crystal & symmetry & method & bulk modulus [GPa] \\
\hline
AgZn2AlSe4 & I-42m & DFT-r2SCAN & 63 \\
La2Ni3CuSi4 & P-4m2 & DFT-r2SCAN & 127 \\
Sc2Se3 & P-31c & DFT-r2SCAN & 54 \\
SmRhZn & Pnma & DFT-r2SCAN & 104 \\
Y3InS6 & Pnnm & DFT-r2SCAN & 85 \\
La2GaSn2 & C2/m & DFT-r2SCAN & 57 \\
La2Zn & I4/mmm & DFT-r2SCAN & 36 \\
Ni9Ga2Sn & P4/mmm & DFT-r2SCAN & 196 \\